Simulation summary

- reaction Ru(dmpd)2(g) + 4 chd(g) → Ru(s) + 4 cyclo[CH2CH2CH2CH2CHCH](g) + 7/3 C6H6(g), chd: 1,3-cyclohexadiene, dmpd: 2,4-dimethylpentadienyl: CCSD(T) with measured sublimation enthalpies ΔH(298 K) of reaction -4.06 eV
- CrSi2-type TaGe2, r2SCAN-optimized geometry: DFT (PBEsol) (ρ₀λ)_a, constant mean free path 16.2 ×10⁻¹⁶ Ω m², (ρ₀λ)_c, constant mean free path 19.8 ×10⁻¹⁶ Ω m², ρλ (constant λ, from direction-averaged σ) 17.2 ×10⁻¹⁶ Ω m²
- reaction [Cr(H2O)6]³⁺ + SO4²⁻ ⇌ [Cr(SO4)(H2O)5]⁺ + H2O in aqueous solution, ligand, in any protonation state: sulfate: ωB97M-V/SMD//B3LYP-D4 with 12 explicit outer waters (remark: this method missed its lab check; the method's mean absolute error on like measurements is 1.8 log units; a structure keeps a stray imaginary mode) binding constant expressed as log10 K at 25 °C 6.5, standard reaction Gibbs energy at 25 °C -37.2 kJ/mol
- zinc-blende AlAs, C atom occupying an Al lattice site, net charge +1 per defect, number density 1 x 10^20/cm^3, scattering by free charge carriers excluded: HSE06 (partly with r2SCAN force constants) + T-matrix and Boltzmann transport (remark: the same calculation in r2SCAN missed its lab check on dopants that give free carriers; the defect's scattering is probably a little low) 300 K lattice thermal conductivity with phonon MFPs boundary-limited to 20 nm 6.79 W/(m K), 300 K lattice thermal conductivity with phonon MFPs boundary-limited to 100 nm 14.9 W/(m K), 300 K lattice thermal conductivity with phonon MFPs boundary-limited to 1000 nm 30.7 W/(m K)
- P21/c monoclinic phase of Hf0.5Zr0.5O2 with In dopants on 12.5% of cation sites and Nb co-dopants on 12.5%, relaxed lattice parameters and positions (zero stress), one Hf12Zr12In4Nb4O64 SQS, no configurational averaging: DFT (PBEsol) (remark: not checked against measurements) energy relative to the polar orthorhombic Pca2_1 phase -43.2 meV per formula unit
- Hf-substituted wurtzite Al0.75Sc0.25N (cation-site fraction 6.25%) with compensating cation vacancies (cation-site fraction 2.08%), (0001) film, -3% biaxial strain, one Al32Sc12Hf3N48 SQS: r2SCAN+rVV10 mean Bader charge on Al atoms 2.50 e, mean Bader charge on Sc atoms 1.87 e, mean Bader charge on Hf atoms 2.34 e, mean Bader charge on N atoms -2.28 e
- Mo(110) surface with a 1/2 ML (2×1) oxygen overlayer in threefold sites, surface Mo atom (bonded to 2 O and 10 Mo, and to N of the adsorbate; 1.0 Å below the adsorbate-free surface's top heavy atom) beside intact adsorbed NO, adsorption density 0.89 nm⁻²: r2SCAN ΔSCF on r2SCAN+rVV10 geometries (remark: a bond of the surface opens) Mo 3d5/2 core-electron binding energy (CEBE) from E_F on a scale anchored to one measured line 228.55 eV, Mo 3d5/2 CLS relative to the substrate component 0.65 eV, initial-state contribution to the substrate-referenced molybdenum 3d5/2 binding-energy shift 0.69 eV, Mo 3d5/2 final-state shift vs. the substrate line -0.04 eV
- polar orthorhombic Pca2₁ Hf0.5Zr0.5O2 with an O vacancy at the 180° domain wall on (010), for a defect in the 0 charge state on the 4-fold oxygen site at (0.25, 0.25, 0.25) of the nonpolar parent cell, one per 53 Å² of wall, cation layers alternating along c, tetragonal distortion unreversed, polar layers in registry, wall advancing without O leaving its cation tetrahedron: PBEsol on r2SCAN+rVV10 geometries (remark: not checked against measurements) energy barrier for the DW to step through the point defect, easy direction of motion 0.092 eV, energy barrier for the domain wall to step through the defect in the harder direction 0.187 eV, overall energy barrier for the domain wall to pass the defect, easier direction 0.203 eV, overall migration barrier of the domain wall past the defect in the harder direction 0.233 eV, pristine-wall migration barrier for the same area of wall 0.127 eV